## tetragonal MnFeCo2Ni4 (space group P4mm), gold at the nickel position (next to 4 Co, 4 Fe and 4 Ni), 1 in 16
r²SCAN results
substitution energy E_sub: 0.67 eV

## orthorhombic Sc7Te (space group Cmcm), chlorine at the tellurium position, 1 in 4
PBEsol results
remark: doubtful: it relaxed to a cell whose proportions differ from the given one's by over 8%
substitution energy E_sub: 0.32 eV

## hexagonal TiCrIr6 (space group P-6m2), iron at the iridium position (site 2 of 2), 1 in 18
MACE-MPA-0 (machine-learned potential) results
substitution energy E_sub: 0.40 eV

## ZnGeSn2O6 (space group R3), Al substituting for Ge, 1 in 4
r²SCAN results
substitution energy E_sub: -4.91 eV

## Ga2Se2Te (space group I41md), Sn substituting for Te, 1 in 8
r²SCAN results
substitution energy E_sub: 1.84 eV

## MgZnO2 (space group P3m1), In substituting for Zn, 1 in 9
PBEsol results
substitution energy E_sub: 1.06 eV

## D03 Fe3Ga (space group Fm-3m), indium at the iron position (next to 4 Fe and 4 Ga), 1 in 24
SevenNet-l3i5 (machine-learned potential) results
substitution energy E_sub: 1.84 eV

## Y6PtIn2 (space group P-62m), Zr substituting for Y (14-fold site), 1 in 18
HSE06 results
substitution energy E_sub: 0.41 eV